Calculated properties

Q: What does r2SCAN+U give for LiMoO₂ (space group P1̄, triclinic)?
A: The formation energy is -1.93 eV/atom.

Q: What does r2SCAN+rVV10 give for Mn₂TaAs₂F₃ (space group Cm, monoclinic)?
A: The formation energy is -1.61 eV/atom.